formula & space group & system & experiment & functional & remark & VBM depth below vacuum [eV] \\
\hline
stannic oxide & P4_2/nmc & (100) face, 14.4 Å film & SnO2 (P42/mnm): ionisation energy = 8.6 eV & r²SCAN & - & 6.95 \\
rutile-type zirconium dioxide & - & (100) face, 9.8 Å film & - & PBEsol & - & 7.44 \\
AlGaNP & Cm & (010) face, 7.0 Å film & - & WC & - & 4.88 \\
Ga2TeSe & R3m & sheet, 3 layers & - & LDA & doubtful & 4.61 \\
MoSSe & Cm & isolated sheet, 2 layers & - & LDA & doubtful & 5.22 \\
SnGe2SeTe2 & P3m1 & (11-20) face, 4.2 Å film & - & rSCAN & - & 4.78 \\
CaSrPBr & P4/mmm & (110) face, 12.3 Å film & - & revPBE+D3 & - & 3.16 \\
HfZrO4 & P-421m & (001) surface, 12.9 Å film & - & PBEsol & - & 5.76 \\
ScTlSe2 & R-3m & (11-20) surface, 7.8 Å film & - & PBE & - & 4.73 \\
Cs2PtC2 & P-3m1 & (11-20) surface, 11.5 Å film & - & LDA & - & 2.23 \\
auric oxide & Fdd2 & (010) face, 6.4 Å film & - & r²SCAN & - & 6.70 \\
CdPbTe2 & R-3m & (10-10) face, 5.2 Å film & - & PBEsol & - & 4.63 \\